First-principles data

When a surface Ti atom (bonded to 8 Si, and to F of the adsorbate; level with the adsorbate-free surface's top heavy atom) beside intact adsorbed hexafluoroacetylacetone (enol) on pristine (001) facet of C54-type TiSi$_{2}$ (adsorbate coverage of 0.64 per nm²) is calculated with r2SCAN ΔSCF on r2SCAN+rVV10 geometries (remark: its lab check passed, but had no case like this; the thin slab distorts; the surface is metastable, as it has a lower form), the Ti 2p3/2 binding energy shift relative to the substrate peak is 0.53 eV, the Ti 2p3/2 core-level shift excluding final-state screening, relative to the same line of the substrate is 0.90 eV and the relaxation contribution to the Ti 2p3/2 chemical shift with respect to the substrate peak is -0.37 eV.

When a surface Ti atom (bonded to 3 O, and to O and N of the adsorbate; 0.8 Å above the adsorbate-free surface's top heavy atom) beside intact adsorbed NO on fully oxygen-covered TiN(111), with the O adatoms extending the N sublattice and a third of them carrying H (adsorbate coverage of 1.08 per nm²) is calculated with r2SCAN ΔSCF on r2SCAN+rVV10 geometries (remark: its lab check passed, but had no case like this; an idealized termination; a bond of the surface opens), the Ti 2p3/2 binding energy shift relative to the substrate peak is 1.34 eV, the Ti 2p3/2 core-level shift excluding final-state screening, relative to the same line of the substrate is 0.61 eV and the relaxation contribution to the Ti 2p3/2 chemical shift with respect to the substrate peak is 0.73 eV.